First-principles data

According to r2SCAN+rVV10, the etch step *Mo + *O → MoO(g) (the Mo is an adatom, and takes O from the terrace) on Mo(110) with 0.9×10¹⁴ O/cm² on its terrace (lateral cell area of 1.12 nm²) has a ΔZPE‡ of -0.01 eV.
According to transition-state theory on r2SCAN+rVV10, the reaction Si-Si + NH3 → Si-NH2 + H-Si of one molecule with one Si-Si bond in hydrogenated amorphous silicon carbide (a-SiC:H, 42 at.% H, Si40C44H60 cell) (single representative site, bond length 2.31 Å, nearest neighbors 1 H, 2 C and 1 Si for the attacked Si and 2 C and 2 Si for the leaving Si, whose other bonds lie at 103°, 113° and 114° to the breaking bond) (remark: not checked against measurements; the glass is a bond-switching model; other bonds change too; no tunnelling or back reaction) has a lg A at 900 °C (prefactor A in s⁻¹, incl. ZPVE contribution) of 12.5.
According to B3LYP-D4/C-PCM with no outer waters, the aqueous [Ag(C3H4N2)(H2O)2]⁺ ion (T-shaped, singlet, ligand bound by 1 ring N, protonated at ring N; ligand, in any protonation state: imidazole) has an O–H bond length of the H with the most positive partial charge of 0.971 Å, a zero-point vibrational energy of 315.1 kJ mol⁻¹ and a CN of Ag of 3.
At the LC-ωPBE level, a Ga DB backed by three N atoms near the GaN(0001)/HfO2 interface (0.7 Å into the GaN from interface 1, the Ga face, (0001), of GaN against HfO2, total charge 0, reaction: Ga• + H2 → Ga-H + H) (remark: one path at one site in one model; the released atom ends up bonded, not free; a doubtful saddle; no saddle lies above both ends; not checked against measurements) shows an Ea,fwd of 0.73 eV.
At the scalar-relativistic r2SCAN level, the phosphorus–yttrium neutral-atom pair in isolation (lowest state identified, negative values mean the yttrium end is negative) shows an electric dipole moment μ(r = 0.2 Å) of -0.24 D, an electric dipole moment μ(r = 0.25 Å) of -0.99 D, an electric dipole moment μ(r = 0.3 Å) of -1.00 D, an electric dipole moment μ(r = 0.35 Å) of -0.36 D, an electric dipole moment μ(r = 0.4 Å) of 0.39 D and an electric dipole moment μ(r = 0.45 Å) of 0.78 D.
At the HSE06 level, N on O's site in monoclinic HfO2 (space group P21/c) (on the O site with 3 Hf neighbours at a mean 2.08 Å, net spin 1 μB at charge +6 and 0 μB at charge +5, in a metastable form at charge +5) (remark: it has rearranged away from the named sites; an unsure charge correction; such values missed their lab check) shows an effective phonon energy at charge +6, +6/+5 configuration coordinate of 28 meV, a lattice relaxation energy in charge state +5, starting from the relaxed structure of charge state +6 of 1.88 eV, a SHR in charge state +5, from the geometry of charge state +6 of 49, an effective phonon energy at charge +5, +6/+5 configuration coordinate of 35 meV and a PL FWHM (0 K, electron capture, initial charge +6) of 0.61 eV.
At the binary-encounter-Bethe (BEB) theory on Hartree-Fock orbitals with an ωB97M-V threshold level, gaseous Zr(NMe2)3 (name: tris(dimethylamido)zirconium) (remark: not checked against measurements; Hartree-Fock's electronic state may differ from DFT's) shows an electron-impact total ionization cross section (TICS) at 50 eV of 26.9 Å², an electron-impact total ionization cross section (TICS) at 70 eV of 28.4 Å², an electron-impact total ionization cross section (TICS) at 100 eV of 27.6 Å², an electron-impact total ionization cross section (TICS) at 200 eV of 21.9 Å², an electron-impact total ionization cross section (TICS) at 500 eV of 12.8 Å² and an electron-impact total ionization cross section (TICS) at 1000 eV of 7.78 Å².
At the rev-vdW-DF2 level, Pt(acac) adsorbed on Si-terminated PtSi(011) (axes b < a < c) (acac: acetylacetonate) (remark: this method missed its lab check) shows a formation energy relative to Pt(s), CH4(g), H2O(g) and H2(g) of 3.45 eV.
According to scalar-relativistic MP2, the scandium–tungsten neutral-atom pair in isolation (lowest state found, head-on (180° c.m. scattering), c.m. energies) (remark: not checked against measurements) has an apsis of the collision at 300 eV of 0.837 Å, an apsis of the collision at 1000 eV of 0.616 Å and an apsis of the collision at 3000 eV of 0.4399 Å.
At the HSE06 level, an O vacancy with added 2 F near the interface of amorphous SiO2 on amorphous InGaZnO4 (2.2 Å into the amorphous InGaZnO4 from interface 1) (remark: one site in one model; a lower structure may be missing; not checked against measurements) shows a binding energy against dissociation into 2 free F atoms (positive = bound), at EF = EV of amorphous InGaZnO4 of 3.98 eV and an E_bind(2 F) referenced to free atoms, positive for binding, at EF = midgap of a-InGaZnO4 of 6.61 eV.
At the transition-state theory on RPBE with PBEsol's prefactor level, a single Cu adatom on Hf(0001) (remark: the same calculation in r2SCAN+rVV10 missed its lab check on barriers; the slab's magnetism may be an artefact) shows a rate constant k_hop(25 °C) per path, easiest direction of 1.8e+10 s⁻¹ and a rate constant k_hop(100 °C) per path, easiest direction of 4.6e+10 s⁻¹.
At the rev-vdW-DF2 level, an adlayer of ZrCp on Si-terminated ZrSi2(021) (axes c < a < b) (1.53 nm² cell) (remark: not checked against measurements; at best metastable in rev-vdW-DF2; a forced packing, past saturation) shows an E_f per adsorbate at 6.6 nm⁻² (average, referenced to Zr(s), CH4(g) and H2(g)) of 5.02 eV.
At the r2SCAN+rVV10//rev-vdW-DF2 level, CHNH(ads) → CH(ads) + NH(ads) on NbSi2(10-12) with Si termination (remark: the same calculation in rev-vdW-DF2 missed its lab check) shows an activation energy (Ea) relative to the adsorbed reactant state of 0.65 eV.
At the B2GP-PLYP-D3(BJ)//ωB97X-D3(BJ) level, the gas-phase dissociative electron attachment e⁻ + SiCl3(OtBu) → SiCl2(OtBu)⁻ + Cl (remark: not checked against measurements) shows a reaction threshold energy from thermochemistry at 0 K of 2.38 eV.
According to HSE06 + Boltzmann transport with a constant mean free path, Ca2Pd2Ag intermetallic (space group Immm, No. 71) (r2SCAN-optimized geometry with lattice parameters a < b < c) (remark: not checked against measurements) has an orbital magnetoresistance with the field perpendicular to the current (three-axis average, field × mean free path = 100 T nm) of 0.82 %, an orbital magnetoresistance with the field perpendicular to the current (three-axis average, field × mean free path = 1000 T nm) of 33 %, a longitudinal orbital magnetoresistance Δρ/ρ at Bℓ = 100 T nm, averaged over three axes of 0.26 % and a longitudinal orbital magnetoresistance Δρ/ρ at Bℓ = 1000 T nm, averaged over three axes of 9.0 %.
According to PBEsol, a Zr vacancy (V_Zr) in B1 ZrN (remark: not checked against measurements) has a diagonal component of the isotropic elastic dipole tensor, P11 = P22 = P33 (positive for lattice expansion) of -5.1 eV.
At the PBEsol + Boltzmann transport level, Al-terminated CsCl-type NiAl(111) with 7.8 O atoms per nm², deposited at random and annealed (averaged over 2 configurations, surface cell area 128 Å²) (remark: the same calculation in r2SCAN missed its lab check on pure metals) shows a diffuse scattering fraction 1 - p (0 for specular scattering) of 0.905 and a thickness-normalised excess resistivity Δρ·d for one surface of a thick film of 14.16 μΩ cm nm.
At the DD-PBE0 on HSE06 geometries level, a pair made of Zn on the Ga site and Zn on the Ga site (Zn_Ga–Zn_Ga) in indium gallium zinc oxide (InGaZnO4) (space group P2/m, No. 10) (Ga and Zn ordered in rows, charge -1, spin 1/2, about Cs symmetry, nucleus: Zn with 4 O at 1.96 to 2.00 Å, 2.0 Å from the atom with the most spin) (remark: the isotropic part lacks core polarization) shows an isotropic hyperfine coupling constant of ⁶⁷Zn of -17.4 MHz and a b(⁶⁷Zn) (hyperfine convention A∥ = a + 2b) of -1.27 MHz.
At the PBEsol ΔSCF on r2SCAN geometries level, a pair made of an O vacancy and H in an interstitial position (V_O–H_i) in ordered Hf0.5Zr0.5O2 (space group Pc, No. 7) (polar orthorhombic phase, Hf and Zr in alternate (001) planes, charge -1, on the O site with 2 Hf at 2.13 to 2.25 Å and 2 Zr at 2.13 to 2.26 Å, atom: Zr with 1 H at 2.08 Å and 6 O at 2.13 to 2.26 Å, 2.0 Å from the defect) (remark: such values missed their lab check, which had only other elements) shows an EB(Zr 3d) − EB(Zr 3d, perfect crystal) of -1.45 eV.
According to HSE06 on r2SCAN+rVV10 geometries, Ce-doped polar orthorhombic Hf0.5Zr0.5O2 (Pca2₁) with Ce on 6.25% of cation sites ((111) film with εxx = εyy = 0% in the film plane, one Hf15Zr15Ce2O64 SQS supercell, all polar units switched together via the tetragonal phase) has a calculated bandgap energy (at the transition state) of 4.20 eV.
At the r2SCAN+rVV10 level, a free-standing (112) film of 6 cation layers cut from anatase (I41/amd) TiO2 (with 1 H2O taken up on each face per 29 Å² cell) (remark: not checked against measurements; these methods wrongly put other TiO2 phases below rutile) shows an energy relative to bulk rutile (P42/mnm) and isolated H2O at 0 K of 122.1 meV per cation and a bulk energy of the corresponding polymorph with respect to rutile (P42/mnm) of -4.3 meV per cation.
At the transition-state theory on r2SCAN+rVV10 level, the reaction [C4H10O3P]H* + RuCp2 → [C4H10O3P]Ru(C5H5)* + CpH (RuCp2 = bis(cyclopentadienyl)ruthenium) at a full inhibitor layer of butylphosphonic acid (bound by BuPO3H2 → PC4H10O3* + ½ H2; 5.7 per nm²), less one molecule per cell, on pristine Ru(0001) (surface cell area 1.57 nm², p = 10 Pa) (remark: not checked against measurements; from a constrained structure, not a true saddle; the reference layer relaxed to a lower form; with estimated vibrations) shows a base-10 logarithm of the Arrhenius A factor for reaction from the adsorbed precursor state in s⁻¹ at 250 °C of 12.1 and a log10 of the rate constant from the adsorbed state in s⁻¹ at 250 °C of -18.5.
At the ωB97M-V/SMD//B3LYP-D4 level, the first intermediate in the aqueous cleavage of the Si-O bond of SiF3-OSi(OH)F2 (a cluster model of SiO2) by water (3 further explicit waters, in pure water, associative path; at this point: adduct) shows a Wiberg bond index (WBI) for the Si-O bond to the departing group of 0.66, an IAO charge on the central Si atom of 2.06 e and an IAO partial charge of the leaving oxygen atom of -1.03 e.
At the LDA level, wurtzite-structure AlN with 16.7% of its cation sites occupied by In (film orientation (0001), -2% biaxial strain, single quasi-random Al40In8N48 supercell, mono-domain) (remark: the same calculation in r2SCAN+rVV10 missed its lab check) shows an effective piezoelectric coefficient d33,f of a clamped film along the film normal of 2.78 pm/V.